Simulation summary

Sn2SrBaSb in #44 | r²SCAN+rVV10 | reflectance (450 nm): 37 % | reflectance (550 nm): 39 % | reflectance (633 nm): 40 % | reflectance (650 nm): 40 %